Formula	Space group	Case	Method	Remark	Result
K2InGaTe4	No. 5	-	AM05	doubtful: it includes the strain energy of another functional's geometry	formation energy -0.7 eV/atom
Pt5Cu7	No. 8	-	r²SCAN	doubtful: it includes the strain energy of another functional's geometry	formation energy -0.1 eV/atom
Eu3MgPt4	No. 123	-	HSE06	-	formation energy -0.8 eV/atom
W3Ta2NbAl2	No. 6	-	HSE12s	-	volume 16 Å³/atom
Co4Ni3Cu	No. 10	-	r²SCAN	-	magnetic moment 1.2 μB/atom
hafnium germanate	No. 65	-	PBEsol	doubtful: two programs disagree under PBEsol	refractive index at 193 nm 2.279
Ba3Sc2Cr2As2O5	No. 139	-	SevenNet-l3i5 (machine-learned potential)	doubtful: it relaxed to a cell whose proportions differ from the given one's by over 8%	volume 20 Å³/atom
Hf3Ge2	No. 127	10 GPa	r²SCAN	-	change in volume -6.121 %
HoFe3Cu2	No. 191	-	PBEsol+DMFT	-	largest lasting moment of a d shell in the paramagnet 1.499 μB; largest instantaneous moment of a d shell 2.228 μB; mass enhancement of the quasiparticles 3.170
TiGeSi2O8	No. 6	-	HSE06	-	electron effective mass 1.07 m_e
tantalum(IV) sulfide	No. 166	-	MGGAC	-	density of states within about 0.2 eV of the Fermi level 0.500 states/eV per atom; mean Fermi velocity 5.328 10⁵ m/s
PdAg2Se	Cmcm	-2.25% biaxial strain in the (001) plane	PBEsol	-	calculated band gap 0.0 eV